* BaMn2Sb2 (I4/mmm), (101) surface, 8.4 Å film: PBE (remark: not the ground state) DOS within ~0.2 eV of E_F 0.638 states/eV per atom, spin polarization ratio near the Fermi energy 2.28 %, max. atomic spin moment m_s 2.550 μB
* NbTaSe3 (P21/m): r2SCAN DOS within ~0.2 eV of E_F 0.390 states/eV per atom